Computed values

- HfAl2O5 (amorphous), reaction Hf-O + NH3 → Hf-NH2 + H-O of one molecule with one Hf-O bond, average of 3 typical bonds: rev-vdW-DF2 on r2SCAN+rVV10 geometries (remark: the same calculation in r2SCAN+rVV10 missed its lab check on reaction energies; a learned potential made the glass; the search is unsure in glasses with a metal; at some sites the attacked bond doesn't fully break) Δ_rE relative to the infinitely separated molecule and glass, negative if exoergic 1.97 eV